monoclinic CH7N7O4 (Pc) by rev-vdW-DF2 (remark: doubtful) -> conduction-band effective mass 6.06 m0
CsNaOsO4 (I-4), +1% uniaxial strain along [001] by HSE06 -> conduction-band effective mass 4.46 m0
triclinic As3 B4 Ga1 P1 Sb1 (P1) by HSE06 (remark: doubtful) -> conduction-band effective mass 0.29 m0
monoclinic Sc4 Se5 Te1 (C2), under uniaxial strain of +3.6% in the [100] direction, other dimensions fixed by PBEsol (remark: doubtful) -> conduction-band effective mass 1.23 m0
tetragonal Al1 Au1 Se4 Si1 (I-4) by r2SCAN -> conduction-band effective mass 0.19 m0
monoclinic C5H8NO3PS (P2_1/c), at p = 3 GPa by HSE06+D3(BJ) (remark: doubtful) -> conduction-band effective mass 5.66 m0
monoclinic Mg2 O7 Ta2 (C2/m), [100] axis strained uniaxially by -1.5% by rev-vdW-DF2 -> conduction-band effective mass 1.78 m0
monoclinic Ba1 Li1 Se3 Y1 (P2_1/m) by HSE06 -> conduction-band effective mass 0.43 m0
tetragonal S1 Sb2 Sr4 (I4/mmm) by r2SCAN -> conduction-band effective mass 0.31 m0
InGaZnO4 (R3m), +3% biaxial strain in the (11-20) plane, other dimensions held by BLYP -> conduction-band effective mass 0.13 m0 [measured: unstrained InGaZnO4 (amorphous): electron mass = 0.34 m_e]
beta-TaNO (P21/c), at 15 GPa by r2SCAN+SOC -> conduction-band effective mass 0.77 m0
tetragonal Al1 Be2 Cu1 Te4 (I-42m) by MS2 -> conduction-band effective mass 0.39 m0
CsOsF6 (R-3m), -0.5% uniaxial strain along [1-100] by HSE06 (remark: doubtful) -> conduction-band effective mass 6.00 m0
TlZn2I5 (C2), on the lattice of CsZn2I5 by SCAN -> conduction-band effective mass 0.95 m0
AlGa3Ge4O14 (P1) by PBEsol -> conduction-band effective mass 0.32 m0
monoclinic sodium hydrogen selenide (NaHSe) (P2_1/m) by TASK -> conduction-band effective mass 0.72 m0